vacancy-ordered double perovskite Rb2PdCl6 | LDA | formation energy -1.52 eV atom⁻¹
cubic K2S [#225] | PET-OMat-S+D3(BJ) (machine-learned potential) | bulk modulus K 21 GPa